Mn2CrS6 in C2/m by r²SCAN+rVV10 → states at the Fermi level per eV per atom of its element (Mn 3d) 0.048, states at the Fermi level per eV per atom of its element (Cr 3d) 0.51, states at the Fermi level per eV per atom of its element (S 3p) 0.33
Sc4IrZn3 in #123 by r²SCAN → states at the Fermi level per eV per atom of its element (Sc 3d) 0.86, states at the Fermi level per eV per atom of its element (Ir 5d) 0.29, states at the Fermi level per eV per atom of its element (Zn 3d) 0.018
Sr5Cd2Sb5F in #63 by r²SCAN+rVV10 → states at the Fermi level per eV per atom of its element (Sr 4d) 0.046, states at the Fermi level per eV per atom of its element (Cd 4d) 0.003, states at the Fermi level per eV per atom of its element (Sb 5s) 0.006, states at the Fermi level per eV per atom of its element (Sb 5p) 0.11, states at the Fermi level per eV per atom of its element (F 2p) 0.00
MoMnCo6 in #25 by r²SCAN → states at the Fermi level per eV per atom of its element (Mo 4d) 0.69, states at the Fermi level per eV per atom of its element (Mn 3d) 0.49, states at the Fermi level per eV per atom of its element (Co 3d) 0.77
Y3RuIr2In2Sn in Amm2 by r²SCAN → states at the Fermi level per eV per atom of its element (Y 4d) 0.64, states at the Fermi level per eV per atom of its element (Ru 4d) 1.01, states at the Fermi level per eV per atom of its element (Ir 5d) 0.40, states at the Fermi level per eV per atom of its element (In 5s) 0.044, states at the Fermi level per eV per atom of its element (In 5p) 0.58, states at the Fermi level per eV per atom of its element (Sn 5s) 0.042
Al5Si in Cm by r²SCAN → states at the Fermi level per eV per atom of its element (Al 3p) 0.24, states at the Fermi level per eV per atom of its element (Si 3p) 0.33
NbFeRuPt in #47 by r²SCAN → states at the Fermi level per eV per atom of its element (Nb 4d) 0.33, states at the Fermi level per eV per atom of its element (Fe 3d) 0.69, states at the Fermi level per eV per atom of its element (Ru 4d) 0.42, states at the Fermi level per eV per atom of its element (Pt 5d) 0.17
Ti5V8 in R-3m by r²SCAN → states at the Fermi level per eV per atom of its element (Ti 3d) 1.21, states at the Fermi level per eV per atom of its element (V 3d) 1.14
TaCrAlC in #186 by r²SCAN → states at the Fermi level per eV per atom of its element (Ta 5d) 0.45, states at the Fermi level per eV per atom of its element (Cr 3d) 0.62, states at the Fermi level per eV per atom of its element (Al 3p) 0.12, states at the Fermi level per eV per atom of its element (C 2p) 0.078
NbMo in Imma by r²SCAN → states at the Fermi level per eV per atom of its element (Nb 4d) 0.50, states at the Fermi level per eV per atom of its element (Mo 4d) 0.38
MgSnSb in #8 by r²SCAN+rVV10 → states at the Fermi level per eV per atom of its element (Sn 5s) 0.012, states at the Fermi level per eV per atom of its element (Sn 5p) 0.036, states at the Fermi level per eV per atom of its element (Sb 5s) 0.001, states at the Fermi level per eV per atom of its element (Sb 5p) 0.047
Mg14CuZn in #187 by r²SCAN → states at the Fermi level per eV per atom of its element (Cu 3d) 0.059, states at the Fermi level per eV per atom of its element (Zn 3d) 0.004
Bi3TeSe6 in #11 by r²SCAN+rVV10 → states at the Fermi level per eV per atom of its element (Bi 6s) 0.001, states at the Fermi level per eV per atom of its element (Bi 6p) 0.014, states at the Fermi level per eV per atom of its element (Te 5s) 0.011, states at the Fermi level per eV per atom of its element (Te 5p) 0.20, states at the Fermi level per eV per atom of its element (Se 4p) 0.033
Au2TiSn in #123 by r²SCAN → states at the Fermi level per eV per atom of its element (Au 5d) 0.11, states at the Fermi level per eV per atom of its element (Ti 3d) 1.28, states at the Fermi level per eV per atom of its element (Sn 5s) 0.020, states at the Fermi level per eV per atom of its element (Sn 5p) 0.14
AcAg2F6 in #12 by r²SCAN → states at the Fermi level per eV per atom of its element (Ag 4d) 0.94, states at the Fermi level per eV per atom of its element (Ac 6d) 0.019, states at the Fermi level per eV per atom of its element (Ac 5f) 0.009, states at the Fermi level per eV per atom of its element (F 2p) 0.15
Ti3Pt4Cu in #51 by r²SCAN → states at the Fermi level per eV per atom of its element (Ti 3d) 0.71, states at the Fermi level per eV per atom of its element (Pt 5d) 0.15, states at the Fermi level per eV per atom of its element (Cu 3d) 0.090